formula, space group, case, theory, remark, result
NTa₂(01-12) surface, P-3m1, -, r²SCAN, -, workfunction 4.09 eV
PrCo2Ge2, I4/mmm, (001) surface, "PET-MAD, on structures that it relaxed and DFT didn't", "on the Pr side of (001), next to Pr", "E_ads(dissociated H₂, adjacent fragments, MLIP//MLIP) -0.69 eV"
Zr4Ni4Sn3Sb, P-43m, -, r²SCAN, -, E_form -0.76 eV per atom
Ca₁₈K₂Na₄O₂₁, P-3m1, -, r²SCAN+rVV10, -, mean atomic volume 14.6 Å^3/atom
Sc3Hf2B4N3, P63mc, -, GGA-PBEsol, -, magnetic moment 0.00 μ_B/atom
AlSiTe, R-3m, element: Te, r²SCAN+D4, -, energy to create one tellurium vacancy on a crystal facet 3.12 eV
Gd₃O₇Sb, Cmcm, -, HSE, -, calculated min. direct gap 4.94 eV
ZnAl2Te2Se2, C2, -, r²SCAN+rVV10, -, modulus of elasticity in shear 25 GPa; modulus of elasticity 62 GPa